Simulation summary

Q: What does r2SCAN give for the (310) surface of Sr2Rh7P6 (P-421m)?
A: The γ_surf is 1.27 J/m^2.